Simulation summary

Calculations on anatase TiO2 with 1 Zn for Ti and 1 interstitial Zn in 8 formula units (lowest arrangement found, stress-free, space group P1, the ideal anatase cell's axes a ≤ b) with r2SCAN+rVV10 (remark: this method missed its lab check; the cell is polar, so this may be a frozen ferroelectric's response) yield a soft-mode frequency along a of 271 cm-1, a soft-mode frequency along b of 225 cm-1, a soft-mode frequency along c of 261 cm-1, a soft-mode share of the ionic permittivity along a of 0.19, a soft-mode share of the ionic permittivity along b of 0.18 and a soft-mode share of the ionic permittivity along c of 0.12.
Calculations on interstitial N in diamond cubic Si (Fd-3m) (charge -1, C2 symmetry, local vibrational mode: the highest of 2, an asymmetric Si-N-Si stretch) with PBEsol at r2SCAN's lattice yield a harmonic wavenumber (64-site cell, one k-point) of 1115 cm-1.
Calculations on As at an interstitial site in anosovite-type tritantalum pentanitride with r2SCAN with HSE06 band edges (remark: a lower state may be missing; a further charge may be stable) yield a highest stable charge of 3 e and a lowest stable charge of -1 e.
Calculations on the gas-phase dissociation BMe(OMe)2 → BMe(OMe) + OCH3 with PBE0-D3(BJ)//ωB97X-D3(BJ) (remark: not checked against measurements) yield a bond dissociation energy at 0 K of 5.48 eV.
With r2SCAN-D4//ωB97X-D3(BJ), we obtain for the gas-phase dissociative ionization e⁻ + InH2(NMe2) → InH(NMe2)⁺ + H + 2 e⁻ (remark: not checked against measurements) a thermochemical threshold energy at 0 K of 9.50 eV.
With rev-vdW-DF2, we obtain for H/Ir(211) adlayer system with atomic H (A = 1.09 nm²) a work function (16.4 per nm²) of 5.34 eV, a mean Bader charge per adsorbate (16.4 per nm²) of -0.11 e, a work function (20.1 per nm²) of 5.21 eV, a mean Bader charge per adsorbate (20.1 per nm²) of -0.07 e, a work function (21.9 per nm²) of 5.22 eV and a mean Bader charge per adsorbate (21.9 per nm²) of -0.06 e.
With a collision-limit estimate on ωB97M(2)//PBE0-D3(BJ), we obtain for the gas-phase reaction AsH3 → AsH2 + H (remark: not checked against measurements) a log10 of an upper bound on the high-pressure rate constant in s⁻¹ (200 °C) of -17.6, a log10 of an upper bound on the high-pressure rate constant in s⁻¹ (300 °C) of -11.6 and a log10 of an upper bound on the high-pressure rate constant in s⁻¹ (400 °C) of -7.4.
With r2SCAN-D4//rev-vdW-DF2, we obtain for solid Ga(C17H30N3)(Me)2 (C17H30N3 has SMILES C1CCC(N=C([N-]C2CCCCC2)N2CCCC2)CC1) (molecular crystal, space group Pbcn, 4 formula units per primitive cell, hypothetical packing copied from the Al analogue) (remark: the same calculation in rev-vdW-DF2 missed its lab check on differences between like compounds) a static sublimation energy (no vibrations) of 126.3 kJ/mol, a sublimation enthalpy at 298 K (estimated as the static energy minus 2RT) of 121.3 kJ/mol and a D4 dispersion part of the static sublimation energy of 90.2 kJ/mol.
Calculations on an In atom (with a share of the trapped electrons; neighbours O at 2.08, 2.11 and 2.27 Å; nearest metal Ga at 2.65 Å; 1.47 Å from the defect) at an O vacancy holding one H (charge -1; as H on metal; the missing O was bonded to 1 In and 2 Ga; nearest metals In at 1.5 Å, Ga at 1.7 Å, Ga at 2.7 Å, Ga at 3.5 Å and In at 3.7 Å) in amorphous indium gallium oxide with an atomic In:Ga ratio of 1:1 with LAK on r2SCAN geometries (remark: such values missed their lab check, which had only other elements; a learned potential made the glass; metals trap two of the electrons, and in HSE06 such forms are almost never as stable as charge +1) yield a quadrupole coupling C_Q of ¹¹⁵In of -431 MHz and a field-gradient asymmetry η of 0.82.
With ωB97M-V//r2SCAN+rVV10, we obtain for atomic Br adsorbed on fluorinated monoclinic HfO2(-111), with 18.3 F per nm² (θ = 0.76 nm⁻²) (remark: not checked against measurements; the surface is metastable, as it has a lower form; a bond of the surface opens) an adsorption energy (negative if bound) of -0.31 eV and an adsorption energy (against half a free Br2 molecule) of 0.71 eV.
Calculations on HfO2 in the tetragonal P42/nmc structure with Eu replacing 6.25% of the cations, charge-balanced by vacancies on 1.56% of the O sites (fully relaxed, single Hf30Eu2O63 SQS) with r2SCAN+rVV10 (remark: the tetragonal cell is distorted, and is tetragonal only on average; the cell is held, and may deform if free) yield a mean Born effective charge of Eu of 4.05 e, a mean Born effective charge of Hf of 5.23 e and a mean Born effective charge of O of -2.62 e.
With DFT-HSE06, we obtain for Ir substituting for Pd in freestanding pentagonal-structured monolayer PdSe2 (remark: such sites, shapes and spins missed their lab check) a distance from the Ir atom to its nearest neighbour, Se (charge +1) of 2.35 Å, a Bader charge of the Ir atom (charge +1) of 0.21 e, a net spin moment (charge 0) of 1 μB, a distance from the Ir atom to its nearest neighbour, Se (charge 0) of 2.38 Å, a Bader charge of the Ir atom (charge 0) of 0.18 e and a net spin moment (charge -1) of 0.0 μB.
Calculations on GaAs (F-43m) with 6.25% of the Ga atoms replaced by Be (1.4×10²¹ cm⁻³) (neutral dopants on a regular lattice, r2SCAN cell of the dopant-free crystal, SOC off) with LAK on r2SCAN geometries (remark: the same calculation in HSE06 missed its lab check) yield a rise of the absorption edge of 0.666 eV, an optical effective mass of the holes of 0.460 m_e and a unscreened plasma energy of 2.03 eV.
Calculations on wurtzite-structure ZnO with 25% of its cation sites occupied by Ca (single-domain, fully relaxed Zn36Ca12O48 supercell, one special quasi-random structure) with DFT-r2SCAN (remark: the same calculation in r2SCAN+rVV10 missed its lab check) yield a piezoelectric constant d33 of 32.9 pm/V, a piezoelectric constant d31 of -13.7 pm/V, a piezoelectric constant d15 of -12.0 pm/V and a piezoelectric constant d33,f of a clamped film (along c) of 12.89 pm/V.
Calculations on hexagonal ZnO (P63mc) with B substituting for 2.78% of the Zn atoms (1.2×10²¹ cm⁻³) (neutral dopants on a regular lattice, r2SCAN cell of the dopant-free crystal, SOC off) with HSE06 on r2SCAN geometries (remark: not checked against measurements) yield a band velocity relative to the undoped band's (corrected for the array's band folding, at the Fermi surface) of 1, a spectral weight kept by the unfolded band (at the Fermi surface) of 94 %, a share of the band on B (at the Fermi surface) of 0.6 % and a share of the band on the replaced atom before doping (at the Fermi surface) of 1.3 %.
With r2SCAN+rVV10//rev-vdW-DF2, we obtain for the reaction AlHCl* → AlCl* + H* on Al-terminated θ-CuAl2(001) (remark: the same calculation in rev-vdW-DF2 missed its lab check) an activation barrier from the adsorbed reactant of 0.63 eV.
With CCSD(T)//PBE0-D3(BJ), we obtain for the gas-phase reaction ScH3 + H2O → ScH2(OH) + H2 (remark: not checked against measurements) a reaction enthalpy at 298 K of -198.7 kJ/mol.
Calculations on the reaction MoO2H2(g) + e⁻ → Mo(O)H2(g) + O⁻(g) with PBE0-D3(BJ)//ωB97X-D3(BJ) (remark: not checked against measurements) yield a thermochemical threshold energy at 0 K of 4.93 eV.
Calculations on Os incorporated on the Si sublattice in beta-trisilicon tetranitride (net spin moment: 2 μB for charge -4, 1 μB for charge -5, metastable defect configuration for charge -5) with DFT-HSE06 (remark: one charge is never the lowest (negative U); the spin is unsure; an unsure charge correction) yield a mass-weighted displacement ΔQ between the charge states (-4/-5) of 3.62 amu^½ Å and a largest displacement of an atom between the charge states (-4/-5) of 0.48 Å.
Calculations on Nb4CuSi (No. 124) (structure optimized with r2SCAN) with DFT-r2SCAN yield a mean Fermi velocity of 2.91 ×10⁵ m/s.
With DD-RSH-CAM, we obtain for As incorporated on the Hf sublattice in HfZrO4 (hafnium zirconate) (No. 2) (alloy with ordered site occupancies) (remark: this method missed its lab check) a transition level above valence band (+1/-1) of 3.06 eV and a transition level below conduction band (+1/-1) of 3.46 eV.
Calculations on an Al atom (bonded to 2 C and Cl, and to F of the surface) of intact adsorbed AlMe2Cl on a-Al2O3 with F coverage of 7.2 nm⁻² (θ = 0.90 nm⁻²) with HSE06 ΔSCF on r2SCAN+rVV10 geometries (remark: its lab check passed, but had no case like this; one small patch, and a learned potential made the glass; the surface is metastable, as it has a lower form; its calibration, in a metal, may not carry over; a bond of the surface opens) yield a core-level Al 2p3/2 binding energy (from the vacuum level of the adsorbate-free surface, calibrated to one measured line) of 80.07 eV.
Calculations on Ti(N(CH3)2)2(CH3)Cl adsorbed on Al-terminated Al3Ti(110) with rev-vdW-DF2 yield a net Bader charge on the adsorbate of -1.70 e, a work function change on adsorption (one adsorbate per 1.4 nm²) of -0.59 eV and a highest harmonic wavenumber of the adsorbate of 3043 cm-1.
With DLPNO-CCSD(T)/CBS//B3LYP-D4 plus ωB97M-V/SMD solvation, we obtain for the aqueous cleavage of the Si-Si bond of SiH(OH)-SiH2 in the ring SiH(OH)(SiH2)3 (a cluster model of amorphous silicon) by HF (3 added explicit waters, c(etchant) = 1 mol/L, along the associative path) (remark: this method missed its lab check) a Gibbs energy of the reactant complex relative to the separated reactants (25 °C) of 23.6 kJ/mol, a Gibbs energy of the first transition state relative to the separated reactants (Si-F forms and H transfer, 25 °C) of 64.3 kJ/mol, a Gibbs energy of the first intermediate relative to the separated reactants (adduct, 25 °C) of 46.2 kJ/mol, a Gibbs energy of the second transition state relative to the separated reactants (Si-Si breaks, 25 °C) of 59.4 kJ/mol, a Gibbs energy of the second intermediate relative to the separated reactants (with the bond broken and a new group on the center, 25 °C) of 23.8 kJ/mol and a Gibbs energy of the product complex relative to the separated reactants (25 °C) of -133.3 kJ/mol.